First-principles data

Within DFT (r2SCAN), Li8Rh4AlGa3 (space group P-43m) is found to have a lattice constant a of 5.944 Å.
A Ni-for-Mn substitution in Heusler Co2GeMn (1 out of 8) was studied in DFT-PBEsol, where its density of states within about 0.4 eV of the Fermi level equals 0.479 states/eV per atom, its spin polarisation near the Fermi level equals 22.58 %, its net spin moment of the cell equals 38.79 μB and its largest spin moment on one atom equals 2.939 μB.
monoclinic Ba4S12SnTe3 (space group Pm) was studied in PET-OMat-S (machine-learned potential) (remark: doubtful: the cell and its end members may not have kept one structure), where its energy of mixing from BaTeS3 and BaSnS3 in the Pnma structure equals 27.44 meV/atom.
A neutral K-site vacancy in hexagonal potassium lanthanum oxide (KLaO2) (space group P63/mmc) (32 atoms per supercell, pure elements as reference) was studied in SCAN+rVV10 (remark: doubtful: it includes the strain energy of another functional's geometry), where its formation energy equals 3.87 eV.
Within v2-sregTM, orthorhombic WIr2Co intermetallic (space group Ama2) is found to have a density of states within about 0.4 eV of the Fermi level of 0.575 states/eV per atom, a spin polarisation near the Fermi level of 5.13 % and a largest spin moment on one atom of 0.997 μB.
Within PET-OMat-S (machine-learned potential), orthorhombic zirconium nickel boride (ZrNi5B2) (space group Immm) is found to have a formation energy of -0.44 eV per atom.
A Mo-for-Sn substitution in rhombohedral Sb2SnTe4 (space group R-3m) (1 out of 4) was studied in vdW-DF2 (remark: doubtful: it includes the strain energy of another functional's geometry), where its substitution energy equals 1.80 eV.
The (100) face of monoclinic Mn2Pd6Ag intermetallic (space group C2/m) (t_film = 8.2 Å) was studied in r2SCAN+rVV10 (remark: not the ground state), where its magnetic moment equals 1.10 μB per atom.
Within DD-r2SCANH, Lu substituting for Ag in Ag2CO3 (space group P21/m) (1 in 12) is found to have a calculated widest gap near the Fermi level of 2.096 eV and a calculated gap between filled and empty levels of 2.096 eV. In experiments on undoped Ag2CO3 (monoclinic, P21/m), the band gap is 2.5 eV.
Within hybrid DFT (HSE06), orthorhombic Au3Cu5 intermetallic (space group Cmmm) is found to have a density of states within about 0.4 eV of the Fermi level of 0.207 states/eV per atom.
Within DFT-PBEsol, the (11-20) surface of HfZrSbAs (space group P-6m2) (9.7 Å film) is found to have a density of states within about 0.2 eV of the Fermi level of 0.530 states/eV per atom.
Within r2SCAN+D3(BJ)-ATM, a Sn-for-Ge substitution (next to 1 Ge, 3 Pd and 5 Zr) in monoclinic zirconium palladium germanide (Zr2PdGe2) (space group C2/m) (1 out of 12) is found to have a density of states within about 0.4 eV of the Fermi level of 0.473 states/eV per atom.
Within DFT (r2SCAN), the (010) face of monoclinic ClHfS2Tl (space group P21/m) (t_film = 12.8 Å) is found to have an ionization energy of 5.88 eV.
Within hybrid DFT (HSE06), the (11-20) face of rhombohedral ordered Ga0.8Al0.2As0.8Sb0.2 (space group R3m) (t_film = 8.1 Å) is found to have a calculated band gap of 1.52 eV.
A (001) film of NiPt (about 8 Å thick, with Fe for the outermost Ni) was studied in DFT (r2SCAN), where its calculated band gap equals 0.00 eV.
Within SCAN+rVV10, triclinic C3Si4Sn3 (space group P1) is found to have a density of states within about 0.4 eV of the Fermi level of 0.187 states/eV per atom.
A neutral Al-on-La antisite defect in tetragonal La2Cu4AlSn3 intermetallic (space group P-4m2) (calculated in a cell of 30 atoms) was studied in hybrid DFT (HSE06), where its density of states within about 0.4 eV of the Fermi level equals 0.307 states/eV per atom.
Within r2SCAN+D3(BJ)-ATM, the (11-20) face of rhombohedral SrMgPd4Sn2 intermetallic (space group R-3m) (t_film = 11.3 Å) (remark: doubtful) is found to have a density of states within about 0.2 eV of the Fermi level of 0.442 states/eV per atom.
Within r2SCAN+SOC, orthorhombic Hf5NbPd4Al6 intermetallic (space group Amm2) (remark: doubtful: it includes the strain energy of another functional's geometry) is found to have an energy of mixing from Hf3Pd2Al3 and Nb3Pd2Al3 in the P-62m structure of 5.132 meV/atom.
An Au-for-Rh substitution in rhombohedral calcium rhodium arsenide (Ca2Rh3As) (space group R-3m) (1 out of 12) was studied in r2SCAN+SOC, where its density of states within about 0.4 eV of the Fermi level equals 0.478 states/eV per atom.
Within DFT (r2SCAN), the (100) face of tetragonal C2SiTi (space group P-4m2) (t_film = 14.3 Å) is found to have a mean distance to the nearest neighbour of 1.915 Å, a distance between the film's outermost nuclei of 12.90 Å and a shortest distance between two atoms of 1.806 Å.
A neutral Ga vacancy in Zr2Ga (space group P63/mmc) (36-atom cell, Ga-rich) was studied in PET-OMat-S (machine-learned potential), where its formation energy equals 3.06 eV.
Within DFT (LDA), the (100) face of tetragonal magnesium manganese phosphide (MgMnP) (space group P4/nmm) (t_film = 5.6 Å) (remark: doubtful: it includes the strain energy of another functional's geometry) is found to have a surface energy of 1.86 J/m².
A neutral La-site vacancy in rhombohedral lanthanum zinc vanadium oxide (La2ZnVO6) (space group R-3) (calculated in a cell of 30 atoms) was studied in DFT-PBEsol, where its density of states within about 0.4 eV of the Fermi level equals 0.001 states/eV per atom, its net spin moment of the cell equals 0.000 μB and its largest spin moment on one atom equals 0.000 μB.